Simulation summary

Calculations on the reaction GeCl4(g) → GeCl3* + Cl* (dissociative adsorption) at two neighbouring rebonded atoms at a step's foot (bare Si and bare Si) on stepped silicon (001)-(2×1) surface, rebonded SB edge structure, all other surface sites capped by H (A = 4.73 nm² per surface cell) with rev-vdW-DF2//r2SCAN+rVV10 (remark: r2SCAN+rVV10 missed its lab check on barriers; a lower path may exist) yield an activation barrier (from the adsorbed state) of 0.02 eV, a transition-state energy (relative to the separated reactants) of -0.41 eV, a reverse barrier of 3.03 eV and an overall barrier (largest rise from any state to a later one) of 0.02 eV.
Calculations on the reaction O-H* + SiH3Me → O-SiH2Me* + H2 (first ligand exchange) on amorphous SiO2 with 4.1 OH per nm² (1.45 nm² cell) with RPBE//r2SCAN+rVV10 (remark: r2SCAN+rVV10 missed its lab check on barriers; one patch of a glass that a learned potential made) yield an activation barrier (from the adsorbed state) of 1.68 eV, a transition-state energy (relative to the separated reactants) of 1.81 eV, a reverse barrier (from the adsorbed products) of 2.30 eV and an overall barrier (largest rise from any state to a later one, desorption included) of 1.81 eV.
Calculations on the reaction Si-N + H2S → Si-SH + H-N of one molecule with one Si-N bond in amorphous phase of Si₃N₄ (for one 1.82 Å Si–N bond chosen for its low-energy transition state, attacked Si coordinated by 4 N, leaving N by 3 Si, Si–N–Si angles 90° and 134° to that bond) with r2SCAN on r2SCAN+rVV10 geometries (remark: barely checked against measurements; a learned potential made the glass; other bonds change too; probably about 0.2 eV too low, to judge by coupled cluster on molecules; the highest of 2 saddles; the molecule is no longer intact at the start) yield an activation barrier (from the molecule's lowest state beside the bond) of 0.41 eV.
With RPBE//r2SCAN+rVV10, we obtain for the reaction Cl* + H* → HCl(g) (recombinative desorption) at facing atoms of two dimer rows (Si-Cl and Ge-H) on otherwise clean Si(001)-(2×1) surface (A = 2.36 nm² per surface cell) (remark: r2SCAN+rVV10 missed its lab check on barriers; a state with two lone dangling bonds may have a lower, spin-polarized form) an activation barrier of 1.57 eV, a reverse barrier (from the adsorbed products) of 0.15 eV and an overall barrier (largest rise from any state to a later one, desorption included) of 1.57 eV.
Calculations on the reaction O-H* + Hf(OtBu)4 → O-Hf(OtBu)3* + tBuOH (Hf(OtBu)4 = tetrakis(tert-butoxo)hafnium) on amorphous Al₂O₃ with 7.2 OH/nm² (A = 2.22 nm² per cell) with rev-vdW-DF2//r2SCAN+rVV10 (remark: r2SCAN+rVV10 missed its lab check on barriers; an approximate top, which may be no true saddle; includes a surface proton's move; one patch of a glass that a learned potential made; other bonds change too; the slab has a lower form) yield an activation barrier (from the adsorbed state) of 0.25 eV.